Simulation summary

HSE06 hybrid DFT run on monoclinic MnFe₂Pt₈ (No. 12) (remark: doubtful: it includes the strain energy of another functional's geometry) finished: formation energy per atom = -0.47 eV/atom
optB88-vdW run on orthorhombic Pd₄Au₃ (No. 71) (remark: doubtful: it includes the strain energy of another functional's geometry) finished: formation energy per atom = -0.07 eV/atom
DFT-LDA run on Ge3Si3N8 (Cc) finished: formation energy per atom = -0.97 eV/atom
r²SCAN+SOC run on tetragonal HfZrAg (No. 123) (remark: doubtful: it includes the strain energy of another functional's geometry) finished: formation energy per atom = -0.11 eV/atom
MS-PBEl run on orthorhombic Ca₂CoCu₂O₅ (No. 65) (remark: doubtful: it includes the strain energy of another functional's geometry) finished: formation energy per atom = -1.52 eV/atom
RPA@r²SCAN run on monoclinic Li₃Al₂GaO₆ (No. 8) finished: formation energy per atom = -2.52 eV/atom
r2SCAN meta-GGA run on Sn2BiSbSeS4 (Cm) finished: formation energy per atom = -0.34 eV/atom
PET-OMat-S (machine-learned potential) run on monoclinic Nb₄SnAuC₂ (No. 12) finished: formation energy per atom = -0.48 eV/atom